Computed values

We ran DFT (r2SCAN) on Ta2NbGeSi5 in C2 and found that its mean distance from the Nb site to its 10 nearest neighbours is 2.716 Å.